{"formula": "molybdenum ditelluride (MoTe₂)", "case": "two-dimensional crystal", "xc": "LDA", "VBM depth below vacuum [eV]": 5.10}
{"formula": "PtSeTe", "case": "two-dimensional crystal", "xc": "LDA", "remark": "doubtful", "VBM depth below vacuum [eV]": 5.79}
{"formula": "indium monoselenide (InSe)", "case": "two-dimensional crystal", "xc": "r2SCAN+rVV10", "VBM depth below vacuum [eV]": 6.27}
{"formula": "zirconium disulfide (ZrS₂)", "case": "two-dimensional crystal, 2L, θ = 180°, S aligned over a deeper S atom", "xc": "SCAN", "VBM depth below vacuum [eV]": 6.71}
{"formula": "GaInSeTe", "case": "two-dimensional crystal, untwisted bilayer, Se facing a hollow of the other layer", "xc": "PBE+D3(BJ)", "remark": "doubtful", "VBM depth below vacuum [eV]": 4.79}
{"formula": "In2SeS", "case": "sheet", "xc": "HSE06@PBE", "remark": "doubtful", "VBM depth below vacuum [eV]": 6.80}
{"formula": "tungsten diselenide (WSe₂)", "case": "two-dimensional crystal, bilayer, parallel stacking, Se over W", "xc": "LDA", "remark": "doubtful", "VBM depth below vacuum [eV]": 5.31}
{"formula": "indium monosulfide (InS)", "case": "two-dimensional crystal, double layer, interlayer rotation 180°, S–S eclipsed across the interface", "xc": "BLYP", "VBM depth below vacuum [eV]": 5.98}
{"formula": "SSeW", "case": "two-dimensional crystal, 2L, θ = 180°, S atop W", "xc": "LDA", "remark": "doubtful", "VBM depth below vacuum [eV]": 4.63}
{"formula": "molybdenum disulfide (MoS₂)", "case": "two-dimensional crystal, 2L, θ = 180°, S atop Mo", "xc": "MS2", "VBM depth below vacuum [eV]": 5.63}
{"formula": "MoSeTe", "case": "sheet, two layers, parallel, Se over a hollow", "xc": "HSE", "remark": "doubtful", "VBM depth below vacuum [eV]": 4.43}
{"formula": "BrClNi", "case": "two-dimensional crystal", "xc": "MS2", "remark": "doubtful", "VBM depth below vacuum [eV]": 6.45}
{"formula": "InSbSe₂Te", "case": "two-dimensional crystal", "xc": "RPBE+D3", "remark": "doubtful", "VBM depth below vacuum [eV]": 5.58}
{"formula": "SeTeW", "case": "two-dimensional crystal, bilayer, parallel stacking, Se over Te", "xc": "r²SCAN", "remark": "doubtful", "VBM depth below vacuum [eV]": 4.04}
{"formula": "gallium selenide (GaSe)", "case": "two-dimensional crystal, double layer, interlayer rotation 180°, Se–Se eclipsed across the interface", "xc": "PBEsol+D3(BJ)", "VBM depth below vacuum [eV]": 5.49}
{"formula": "molybdenum diselenide (MoSe₂)", "case": "two-dimensional crystal, double layer, interlayer rotation 180°, Se–Se eclipsed across the interface", "xc": "HSE06@PBE", "VBM depth below vacuum [eV]": 5.44}
{"formula": "BiSbTe₃", "case": "two-dimensional crystal, bilayer, parallel stacking, Te over Sb", "xc": "PBE+D3", "remark": "doubtful", "VBM depth below vacuum [eV]": 4.95}
{"formula": "BP", "case": "sheet, two layers, turned 180°, B over B", "xc": "revTPSS", "VBM depth below vacuum [eV]": 5.18}
{"formula": "tungsten disulfide (WS₂)", "case": "two-dimensional crystal, double layer, 180° relative rotation, S facing a hollow of the other layer", "xc": "HSE", "VBM depth below vacuum [eV]": 5.70}
{"formula": "bismuth selenide (Bi₂Se₃)", "case": "two-dimensional crystal, parallel bilayer, Se-on-Se stacking", "xc": "PBE+D3(BJ)", "VBM depth below vacuum [eV]": 5.66}
{"formula": "GaInSSe", "case": "two-dimensional crystal, 2L, θ = 180°, Se atop Ga", "xc": "PBE+D3(BJ)", "VBM depth below vacuum [eV]": 5.88}
{"formula": "GaInS₂", "case": "two-dimensional crystal, double layer, 180° relative rotation, S facing a hollow of the other layer", "xc": "SCAN", "remark": "doubtful", "VBM depth below vacuum [eV]": 5.86}
{"formula": "Sb₂SeTe₂", "case": "two-dimensional crystal, bilayer, parallel stacking, Te over Se", "xc": "PBE+D3", "remark": "doubtful", "VBM depth below vacuum [eV]": 5.29}
{"formula": "indium monotelluride (InTe)", "case": "two-dimensional crystal, double layer, 180° relative rotation, Te facing a hollow of the other layer", "xc": "HSE", "VBM depth below vacuum [eV]": 5.40}